Computed values

With DFT-PBEsol, we obtain for triclinic MgHg2SSe2 (space group P1) a VRH shear modulus G of 14.88 GPa, a Young's modulus E in the Hill approximation of 40.77 GPa, a ν_VRH of 0.370, a polycrystalline longitudinal sound velocity of 3.360 km s⁻¹, an isotropic aggregate VS of 1.526 km s⁻¹ and a Debye temperature ΘD from the average sound velocity of 171.5 K.

Calculations on orthorhombic ordered Sr0.75Ca0.25PdP (space group Pmm2) with MACE-MPA-0 (machine-learned potential) yield a cell volume per atom of 21.7 Å³ per atom.

Calculations on orthorhombic Mg2In6Ga (space group Immm) with MACE-MPA-0 (machine-learned potential) yield an E_f of -0.03 eV/atom.

With DFT-PBEsol, we obtain for the (100) surface of PdAg8 (space group I4/mmm) (8.6 Å film) a calculated energy gap of 0.00 eV.

With HISS, we obtain for monoclinic Ag2HgGeSSe3(010) surface (space group Cm) (12.4 Å thick film) an E_vac − E_VBM of 6.71 eV.

With DFT (r2SCAN), we obtain for tetragonal ordered Sc0.5Al0.5N (space group P4/nmm) a cell volume per atom of 10.0 Å³ per atom.

Calculations on a substitutional B impurity at the Ga site (site 1 of 2) in rhombohedral In2Ga2Al3N7 (space group R3m) (1 in every 6 substituted) with PBEsol+D3(BJ) yield a calculated widest band gap in the vicinity of the Fermi level of 0.821 eV and a calculated gap between the highest occupied and lowest unoccupied levels of 0.821 eV.

Calculations on a neutral O-site vacancy (site 1 of 4) in sigma-Ni2P2O7 (supercell size: 44 atoms) with r2SCAN+rVV10 (remark: not the ground state) yield a net spin magnetic moment per cell of 16 μ_B and a maximum local spin moment of 1.734 μ_B.

Calculations on tetragonal Cs2CaCl2I2 (space group I4/mmm) with DFT-PBEsol yield a lowest zone-center optical phonon frequency (negative if imaginary) of 29.12 cm⁻¹.

Calculations on monoclinic In2GaN3 (space group Cc) with hybrid DFT (HSE06) yield a calculated widest band gap in the vicinity of the Fermi level of 1.332 eV and a calculated gap between the highest occupied and lowest unoccupied levels of 1.332 eV.

With hybrid DFT (HSE06), we obtain for monoclinic V8AlGe2 (space group C2/m) (remark: doubtful: it includes the strain energy of another functional's geometry) an E_f of -0.35 eV/atom.

With DFT (r2SCAN), we obtain for a substitutional Nb impurity at the Co site in PtCoO2 delafossite (1 in every 7 substituted) (remark: doubtful) a DOS within ~0.4 eV of EF of 0.384 states/eV per atom, a spin polarization ratio near the Fermi energy of 44.81 % and a net spin magnetic moment per cell of 1.894 μ_B.